Crystal & Method & Remark & Result \\
\hline
LiTa$_{3}$O$_{8}$(110)/InP(110) heterojunction & r2SCAN+rVV10 with HSE06 band edges & - & valence band offset (LiTa$_{3}$O$_{8}$ relative to InP) -3.31 eV; conduction band offset (LiTa$_{3}$O$_{8}$ relative to InP) 0.212 eV \\
SiSe$_{2}$(010) grown on RbSmO$_{2}$(10$\bar{1}$4), coincidence cell 3 & r2SCAN+rVV10 & - & separation work 0.249 J/m^2; shortest distance across the interface 2.93 angstrom; interface dipole Δ 0.476 eV \\
P63/mmc Lu(0001) on Im-3m K(110) & r2SCAN+rVV10 & - & separation work 0.805 J/m^2; shortest distance across the interface 3.67 angstrom; Φ(Lu) − Φ(K) 1.17 eV \\
Ag(111) contact to BiGaO$_{3}$(100) & r2SCAN+rVV10 with HSE06 band edges & this method failed a lab check: a barrier's change between two metals on one substrate & φ$_{Bn}$ 0.690 eV; φ$_{Bp}$ 2.25 eV \\
TiC on GaP(110) & r2SCAN with HSE06 band edges & this method failed a lab check: a barrier's change between two contacts on one III–V crystal; this method failed a lab check: a barrier's change between two nitrides or other such compounds on Si or Ge & φ$_{Bn}$ 0.918 eV; φ$_{Bp}$ 1.32 eV \\
Ti$_{3}$Pb on top of a-ZrO$_{2}$ & r2SCAN with HSE06 band edges & a learned potential made the glass; doubtful & φ$_{Bp}$ 4.15 eV \\
Mo$_{2}$C(010) grown on Pd$_{7}$Se$_{4}$(010) & r2SCAN+rVV10 & - & separation work 3.59 J/m^2; shortest distance across the interface 2.08 angstrom; Φ(Mo$_{2}$C) − Φ(Pd$_{7}$Se$_{4}$) -0.631 eV \\
a-Ti$_{0.8}$La$_{0.2}$O$_{1.63}$N$_{0.18}$/4H-SiC & r2SCAN with hybrid band edges & a learned potential made the glass; this method failed a lab check: barrier for electrons & conduction band offset (Ti$_{0.8}$La$_{0.2}$O$_{1.63}$N$_{0.18}$ relative to 4H-SiC) -0.543 eV \\
NbP(001) contact to c-BN(110) & r2SCAN+rVV10 with HSE06 band edges & this method failed a lab check: a barrier's change between two metals on one substrate & φ$_{Bn}$ 3.05 eV; φ$_{Bp}$ 2.74 eV \\
TiSe(10$\bar{1}$0) grown on AlGaAs$_{2}$(100) [zincblende (110)] & r2SCAN+rVV10 & this method failed a lab check: work of separation & separation work 0.679 J/m^2 \\
Mg(0001) contact to BaWO$_{4}$(001) & r2SCAN+rVV10 with HSE06 band edges & this method failed a lab check: a barrier's change between two metals on one substrate & φ$_{Bn}$ 0.792 eV; φ$_{Bp}$ 5.42 eV \\
Mg(10$\bar{1}$1) grown on TaNi$_{3}$(010), coincidence cell 4 & r2SCAN+rVV10 & - & separation work 3.52 J/m^2; shortest distance across the interface 2.46 angstrom; Φ(Mg) − Φ(TaNi$_{3}$) -0.931 eV \\
NbP(001) contact to LiO(10$\bar{1}$2) & r2SCAN+rVV10 with HSE06 band edges & this method failed a lab check: a barrier's change between two metals on one substrate & φ$_{Bn}$ 1.26 eV; φ$_{Bp}$ 3.10 eV \\
BaMg$_{2}$As$_{2}$(0001) grown on LaBr$_{3}$(10$\bar{1}$0) & r2SCAN+rVV10 & - & separation work 0.330 J/m^2; shortest distance across the interface 2.77 angstrom; interface dipole Δ -0.386 eV \\
P-3m1 SrMg2Bi2(0001) on P63mc AlN(11-20), fit 2 & r2SCAN+rVV10 & - & separation work 1.03 J/m^2; shortest distance across the interface 2.05 angstrom; interface dipole Δ -0.452 eV \\
R-3m RbHoSe2(10-11) on I-42d CuGaSe2(110) & r2SCAN+rVV10 & - & separation work 0.333 J/m^2; shortest distance across the interface 2.42 angstrom; interface dipole Δ -1.47 eV \\